First-principles data

formula, symmetry, method, result
NiMnO2(OH), Cmc21, HSE06, sizes of the largest moments within atomic spheres (Mn) 3.30 μB; sizes of the largest moments within atomic spheres (Ni) 1.70 μB
Cu6PaO8Cl, Fm-3m, HSE06, sizes of the largest moments within atomic spheres (Cu) 0.72 μB